DFT results

restructured bare (001) surface of monoclinic ZrO₂ following uptake of 2.8 HF per nm², removal of one surface atom as H2O(g), 1.07 nm² cell by RPBE//r²SCAN+rVV10 (remark: not checked against measurements; a rebuilt layer, which a real surface needn't reach; an upper bound) -> lowest removal energy found among the sites, with any ligands supplied by the surface 1.13 eV
Au(100) surface carrying 8.9 adsorbed chlorine atoms per nm², with no termination before adsorption, removal of one surface atom as AuCl3(g), 1.34 nm² cell by rev-vdW-DF2//r²SCAN+rVV10 (remark: not checked against measurements; a rebuilt layer, which a real surface needn't reach; an upper bound) -> lowest removal energy found among the sites, with any ligands supplied by the surface 1.78 eV
clean GaAs(110) surface after uptake of 4.4 O atoms/nm², removal of one surface atom as GaO(g), 1.35 nm² cell by HSE06//r²SCAN+rVV10 (remark: not checked against measurements; a rebuilt layer, which a real surface needn't reach; an upper bound) -> lowest removal energy found among the sites, with any ligands supplied by the surface 6.33 eV
(100) surface of Si₀.₅Ge₀.₅, reconstructed p(2×2) with buckled dimers and initially bare, after adsorbing 6.5 H per square nanometre, removal of one surface atom as GeH(g), 1.23 nm² cell by rev-vdW-DF2//r²SCAN+rVV10 (remark: not checked against measurements; an upper bound; one random arrangement of the alloy) -> lowest removal energy found among the sites, with any ligands supplied by the surface 5.34 eV
initially clean rutile SnO₂(110) with 3.1 adsorbed HBr molecules per nm², removal of one surface atom as SnBr4(g), 1.29 nm² cell by RPBE//r²SCAN+rVV10 (remark: not checked against measurements; an upper bound; sensitive to the slab's thickness) -> lowest removal energy found among the sites, with any ligands supplied by the surface 3.51 eV
rearranged OH-terminated amorphous Ta₂O₅ after adsorption of 6.3 HCl/nm², removal of one surface atom as H2O(g), 1.27 nm² cell by RPBE//r²SCAN+rVV10 (remark: not checked against measurements; a rebuilt layer, which a real surface needn't reach; an upper bound; one patch of a glass that a learned potential made; the starting surface has a lower form) -> lowest removal energy found among the sites, with any ligands supplied by the surface 0.16 eV
AlN(0001) at 3 F per 4 top-layer Al, in which 2.0 N atoms per nm² have each been replaced by 3 F, removal of one surface atom as AlF3(g), 1.00 nm² cell by HSE06//r²SCAN+rVV10 (remark: not checked against measurements; a rebuilt layer, which a real surface needn't reach; an upper bound; the polar slab has an unscreened field) -> lowest removal energy found among the sites, with any ligands supplied by the surface 3.25 eV
initially bare α-quartz SiO2(0001), closed by siloxane bridges, after replacing 3.5 O per nm² by 2 Cl each, removal of one surface atom as SiCl4(g), 1.44 nm² cell by RPBE//r²SCAN+rVV10 (remark: not checked against measurements; a rebuilt layer, which a real surface needn't reach; an upper bound) -> lowest removal energy found among the sites, with any ligands supplied by the surface 4.43 eV